* monoclinic TaMoO5 [C2/c]: spin-polarised G0W0@HSE06 (with r²SCAN+U's spin-orbit coupling added) splitting between majority- and minority-spin CBMs (HSE06-based G0W0, SOC included) 0.30 eV, HSE06+G0W0 band gap with spin-orbit coupling 1.74 eV, E(lowest empty d) − E_CBM (G₀W₀/HSE06 + SOC) 0.00 eV
* monoclinic sodium nickel oxide: spin-polarised G0W0@HSE06 (with r²SCAN+U's spin-orbit coupling added) splitting between majority- and minority-spin CBMs (HSE06-based G0W0, SOC included) 0.00 eV, HSE06+G0W0 band gap with spin-orbit coupling 2.76 eV, E(lowest empty d) − E_CBM (G₀W₀/HSE06 + SOC) 0.00 eV
* calcite-type vanadium borate [R-3c]: spin-polarised G0W0@HSE06 (with r²SCAN+U's spin-orbit coupling added) splitting between majority- and minority-spin CBMs (HSE06-based G0W0, SOC included) 1.24 eV, HSE06+G0W0 band gap with spin-orbit coupling 3.60 eV, E(lowest empty d) − E_CBM (G₀W₀/HSE06 + SOC) 0.00 eV
* double perovskite strontium copper tellurate: spin-polarised G0W0@HSE06 (with r²SCAN+U's spin-orbit coupling added) splitting between majority- and minority-spin CBMs (HSE06-based G0W0, SOC included) 0.00 eV, HSE06+G0W0 band gap with spin-orbit coupling 4.64 eV, E(lowest empty d) − E_CBM (G₀W₀/HSE06 + SOC) 0.00 eV
* monoclinic NiTeO4 [P2_1/c]: spin-polarised G0W0@HSE06 (with r²SCAN+U's spin-orbit coupling added) splitting between majority- and minority-spin CBMs (HSE06-based G0W0, SOC included) 0.00 eV, HSE06+G0W0 band gap with spin-orbit coupling 3.34 eV, E(lowest empty d) − E_CBM (G₀W₀/HSE06 + SOC) 2.78 eV